{"compound": "rhombohedral CdGeCl₆", "space_group": "R3̄", "method": "DFT-HSE06", "formation energy from the elements [eV atom⁻¹]": -0.9}
{"compound": "rhombohedral V₆C₃N", "space_group": "R3", "method": "DFT-PBEsol", "formation energy from the elements [eV atom⁻¹]": -0.7}
{"compound": "monoclinic intermetallic ScMo₂AlIn₃", "space_group": "Cm", "method": "r2SCAN+D3(BJ)", "remark": "doubtful: it includes the strain energy of another functional's geometry", "formation energy from the elements [eV atom⁻¹]": -0.1}
{"compound": "Lu3GeS2", "space_group": "C2/c", "method": "DFT-r2SCAN", "formation energy from the elements [eV atom⁻¹]": -1.8}
{"compound": "rhombohedral AsTlF₆", "space_group": "R3̄", "method": "DFT-HSE06", "remark": "doubtful: it includes the strain energy of another functional's geometry", "formation energy from the elements [eV atom⁻¹]": -1.9}
{"compound": "orthorhombic Ga₂TiO₅ (gallium titanium oxide)", "space_group": "Cmcm", "method": "DFT (LDA)", "remark": "doubtful: it includes the strain energy of another functional's geometry", "formation energy from the elements [eV atom⁻¹]": -2.6}
{"compound": "delafossite CuFeO₂", "space_group": "R3̄m", "observed": "formation enthalpy -127.3 kcal/mol, or -1.38 eV/atom (single crystal, 298 K)", "method": "RPA@r2SCAN", "formation energy from the elements [eV atom⁻¹]": -1.3}
{"compound": "rhombohedral PbAs₂S₄", "space_group": "R3̄m", "method": "RPA@r2SCAN", "formation energy from the elements [eV atom⁻¹]": -0.2}
{"compound": "Ca2Ir3Si", "space_group": "R-3m", "method": "DFT-PBEsol", "formation energy from the elements [eV atom⁻¹]": -0.6}
{"compound": "orthorhombic intermetallic PtCuAl", "space_group": "Imma", "method": "DFT-PBEsol", "formation energy from the elements [eV atom⁻¹]": -0.4}
{"compound": "TaSiC2", "space_group": "R3m", "method": "SCAN", "remark": "doubtful: it includes the strain energy of another functional's geometry", "formation energy from the elements [eV atom⁻¹]": 0.4}
{"compound": "orthorhombic NaCa₂BiO₅ (sodium calcium bismuth oxide)", "space_group": "Immm", "method": "DFT-HSE06", "formation energy from the elements [eV atom⁻¹]": -1.9}
{"compound": "monoclinic PtTaCl₆ (platinum tantalum chloride)", "space_group": "C2/m", "method": "BEEF-vdW", "remark": "doubtful: it includes the strain energy of another functional's geometry", "formation energy from the elements [eV atom⁻¹]": -1.0}
{"compound": "orthorhombic Sc₂MnCuSi₄ (scandium manganese copper silicide)", "space_group": "Amm2", "method": "DFT-PBEsol", "formation energy from the elements [eV atom⁻¹]": -0.6}
{"compound": "rhombohedral Sb₃S₄", "space_group": "R3̄m", "method": "HSE06+D3(BJ)", "remark": "doubtful: it includes the strain energy of another functional's geometry", "formation energy from the elements [eV atom⁻¹]": -0.2}
{"compound": "trigonal ScTi₂N₃ (scandium titanium nitride)", "space_group": "P3̄m1", "method": "DFT-PBEsol", "formation energy from the elements [eV atom⁻¹]": -2.0}